When the reaction Rh(EtCp)(chd)(g) + 9/4 CH3CH2OH(g) → Rh(s) + 9/4 CH2CO(g) + 13/2 C2H4(g) (chd: 1,3-cyclohexadiene) is calculated with ωB97M-V with measured sublimation enthalpies (remark: this method missed its lab check), the heat of reaction at 298 K (ΔH) is 5.56 eV.

When an ordered alloy formed by replacing 1 out of every 32 Si atoms with B in Si (Fd-3m) (Si31B (I-43m), uncharged cell, pure shear stress on (111) along [11-2], other stresses zero) is calculated with DFT (PBEsol), the true shear stress τ at γ = 1.4% is 0.65 GPa, the true shear stress τ at γ = 3.5% is 1.62 GPa, the true shear stress τ at γ = 7% is 3.14 GPa, the true shear stress τ at γ = 10.5% is 4.52 GPa, the true shear stress τ at γ = 14% is 5.53 GPa and the true shear stress τ at γ = 17.5% is 6.19 GPa.

We ran HSE06-D3//r2SCAN+rVV10 on AlMe2Cl adsorbed on α-cristobalite SiO2(101) with 4.9 Si-H per nm² (coverage 0.61 per nm², intact) (remark: not checked against measurements) and found that its binding energy relative to ½ (Me2AlCl)2 in the gas phase (negative = more stable than the free molecule) is -0.06 eV.

When As on N's site next to a vacancy of N in wurtzite GaN (P63mc) (charge -1, atom: Ga with 2 N at 1.99 Å, 1 As at 2.33 Å and 1 Ga at 2.46 Å, 1.7 Å from the defect) is calculated with PBEsol ΔSCF on r2SCAN geometries (remark: such values missed their lab check, which had only other elements), the Ga 2p binding energy shift with respect to the pristine bulk is -0.89 eV.

When an O atom (bonded to 1 In and 3 Zn; to 2 In and 2 Zn without the defect; 2.71 Å from the defect) at interstitial H (charge +1; as a hydroxyl; nearest metals Zn at 2.3 Å, Ga at 2.4 Å, Zn at 2.8 Å, Zn at 2.9 Å and Zn at 3.1 Å) in a-InGaZnO4 (low density, 5.53 g/cc) is calculated with r2SCAN meta-GGA (remark: not checked against measurements; a learned potential made the glass; without the cell's charged background, about 0.2 eV higher per unit of positive charge; with the core hole its sign may differ), the initial-state O 1s core-level shift (CLS) from the mean O binding energy in the defect-free film is 0.05 eV and the initial-state oxygen 1s core-electron binding energy minus that of the same atom without the defect is 0.24 eV.

When the aqueous cleavage of the Si-N bond of Si(OH)3-NH2 (a cluster model of silicon nitride) by water (helped by F⁻) (3 further explicit waters, etchant at 1 mol/L, associative path) is calculated with PBE0-D3(BJ)/SMD//B3LYP-D4 (remark: this method missed its lab check; the change with temperature is unreliable; a lower path may exist; ωB97M-V's Si-N barriers are far below those from measured etch rates), the log10 of the reaction rate per bond in 1/s from the Eyring equation at 80 °C with 1 M etchant is 2.9.

When the reaction Co(CH3C(CH2)CH3)Cl* → CoCl* + CH3C(CH2)CH3* on Al/Co-terminated CoAl(110) is calculated with harmonic transition-state theory on optB88-vdW//rev-vdW-DF2 (remark: the same calculation in rev-vdW-DF2 missed its lab check on barriers; the program warned about an electronic state; the saddle has no imaginary mode on a rigid slab), the common logarithm of the rate constant of the back reaction in s⁻¹ per site, at 300 °C and unit coverages is 3.9.

We ran r2SCAN+rVV10//rev-vdW-DF2 on the elementary step RuO(acac)* → RuO* + acac* over the Ru(0001) slab (acac: acetylacetonate) (remark: the same calculation in rev-vdW-DF2 missed its lab check; close to its periodic image, so may depend on the cell's size; the barrier may be too low, as DFT didn't follow the whole path) and found that its activation energy from the adsorbed reactant is 0.71 eV.

We ran PBEsol ΔSCF on r2SCAN geometries on a Co interstitial defect in α-Al2O3 (charge +3, atom: O with 1 Co at 1.88 Å and 4 Al at 1.90 to 2.15 Å, 1.9 Å from the defect) (remark: such values missed their lab check) and found that its O 1s binding energy shift with respect to the pristine bulk is 1.85 eV.

When the gas-phase dissociative ionization e⁻ + TeH(vinyl) → TeH⁺ + C2H3 + 2 e⁻ is calculated with r2SCAN-D4//ωB97X-D3(BJ) (remark: not checked against measurements), the 0 K thermochemical limit for the reaction is 11.47 eV.

When V_O + 2 H near the a-SiO2/a-InGaZnO4 interface (5.6 Å deep in a-SiO2, measured from interface 1) is calculated with HISS (remark: one site in one model; one charge is only metastable; the same calculation in HSE06 missed its lab check), the (+2/+1) charge transition level above the VBM of amorphous InGaZnO4 is 5.00 eV, the (+2/0) charge transition level above the VBM of amorphous InGaZnO4 is 4.32 eV and the (+1/0) charge transition level above the VBM of amorphous InGaZnO4 is 3.64 eV.

When L12 Rh3Zr (Pm-3m) (structure optimized with r2SCAN) is calculated with r2SCAN + spin-orbit coupling, the ρ₀λ product (constant mean free path approximation) is 7.43 ×10⁻¹⁶ Ω m².

When a surface W atom (bonded to 10 W, and to O of the adsorbate; 0.1 Å above the adsorbate-free surface's top heavy atom; one of 2 alike) beside the adsorbed product of the step MoO2Cl* → MoO2* + Cl* (earlier: MoO2Cl2 dissociates at its bond to Cl) on bare W(110) (coverage 0.88 per nm²) is calculated with PBEsol ΔSCF on r2SCAN+rVV10 geometries (remark: its lab check passed, but had no case like this; the product may have lower forms), the W 4f7/2 BE (vs. E_F, one-point calibration to experiment) is 31.42 eV and the XPS chemical shift of W 4f7/2 from the substrate component is 0.03 eV.

When (cyclopentadienyl)tris(dimethylamido)hafnium adsorbed on a full inhibitor layer of benzenethiol (bound by PhSH + OH* → C6H5S* + H2O; 4.2 per nm²), less one molecule per cell, on amorphous HfO2 with 6.7 OH/nm² (1.19 nm² slab cell, gas phase at 10 Pa) is calculated with transition-state theory on r2SCAN+rVV10 (remark: not checked against measurements; one patch of a glass that a learned potential made; with estimated vibrations), the log10(equilibrium coverage) of the molecularly adsorbed species at 250 °C, as a fraction of sites and with reactions neglected is -7.5.

When dichlorobis(cyclopentadienyl)hafnium adsorbed on a full inhibitor layer of butanethiol (bound by BuSH → C4H9S* + ½ H2; 6.1 per nm²), less one molecule per cell, on bare Cu(111) (1.48 nm² cell) is calculated with optB88-vdW//r2SCAN+rVV10 (remark: not checked against measurements), the E_ads of the molecule (negative = bound) is -0.83 eV.

When a copper adatom on titanium (0001) is calculated with RPBE (remark: the same calculation in r2SCAN+rVV10 missed its lab check on metal adatoms), the E_b of the adatom relative to the free atom (negative = bound) is -3.039 eV.